DFT results

* Zn₅Pd₄Pt in P4/mmm, tetragonal: PBEsol energy of formation -0.55 eV/atom
* AlPtZr in P-62m, hexagonal: LDA (remark: doubtful: it includes the strain energy of another functional's geometry) energy of formation -1.08 eV/atom
* AlGa₃Se₃S in P3m1, trigonal: PET-MAD-S 1.6+D3(BJ) (machine-learned potential) energy of formation -0.75 eV/atom
* HgBaSb₂ in P4/nmm, tetragonal: PBEsol energy of formation -0.57 eV/atom
* GaAlCu₂Rh₂Ru₂ in P4mm, tetragonal: LDA (remark: doubtful: it includes the strain energy of another functional's geometry) energy of formation -0.18 eV/atom
* InHgBa in P6₃/mmc, hexagonal: r2SCAN energy of formation -0.57 eV/atom
* MoNi3 in P63/mmc: TM (remark: doubtful: it includes the strain energy of another functional's geometry) energy of formation -0.02 eV/atom
* ScAlO3 in R-3: AM05 energy of formation -3.16 eV/atom